First-principles data

formula; case; theory; remark; core-level C 1s binding-energy shift (relative to C bonded to 3 H and C in gaseous Si(nPr)Cl3) [eV]
(101) face of alpha-cristobalite SiO2 carrying 4.9 hydroxyls per square nanometre as single silanols; "C atom (in C3H7ClSi; bonded to 3 H and C) of the adsorbed product of the step O-Si(nPr)Cl2* + H → O-Si(nPr)Cl* + HCl (earlier: Si(nPr)Cl3 binds at O-H and loses Cl as HCl), surface coverage 0.61 nm⁻²"; PBEsol ΔSCF on r2SCAN+rVV10 geometries; "not checked against measurements; the product may have lower forms"; -0.69